r²SCAN+rVV10 predicts that the reaction O-H* + Al(OMe)3 → O-Al(OMe)2* + MeOH (first ligand exchange) on hydroxylated α-Al2O3 (0001) with a bridging OH density of 15.3 nm⁻² (1.37 nm² supercell) has a TS bond length of the new H-O bond of 1.66 angstrom, a TS bond length of the new Al-O bond of 1.80 angstrom, a TS bond length of the scissile O-H bond of 1.00 angstrom, a TS bond length of the scissile Al-O bond of 1.75 angstrom and a lower bound on the magnitude of the TS imaginary frequency of 929 cm^-1. r²SCAN+rVV10 gives the reaction O-H* + O-Al(OH)2* → (O)2Al(OH)* + H2O (condensation; following O-H* + AlMe3 → O-AlMe2* + CH4 and then O-AlMe2* + H2O → O-AlMe(OH)* + CH4 and then O-AlMe(OH)* + H2O → O-Al(OH)2* + CH4; the grafted Al is bonded to one O and one OH of the surface) on amorphous SiO2 surface with 4.1 OH groups per square nanometer (1.45 nm² supercell) (remark: one patch of a glass that a learned potential made) a TS bond length of the new H-O bond of 1.29 angstrom, a TS bond length of the scissile O-H bond of 1.20 angstrom, a TS bond length of the scissile Al-O bond of 1.80 angstrom and a lower bound on the magnitude of the TS imaginary frequency of 966 cm^-1.